Simulation summary

InGaZnO<sub>4</sub> in the amorphous state, O atom (bonded to 3 In and 1 Ga; to 2 In and 1 Ga without the defect; 3.14 Å from the defect) at an O vacancy holding two H (charge 0; as one H on metal and a hydroxyl; the missing O was bonded to 3 In; nearest metals In at 2.0 Å, In at 2.1 Å, In at 2.3 Å, Zn at 3.0 Å and Zn at 3.2 Å) | r²SCAN (remark: not checked against measurements; a learned potential made the glass; it may ionize in a larger cell; includes a lasting rearrangement of the glass; with the core hole its sign may differ) | initial-state O 1s core-level binding energy shift relative to the O average in the defect-free film 0.64 eV | initial-state ΔBE(O 1s) vs. the same atom without the defect 0.44 eV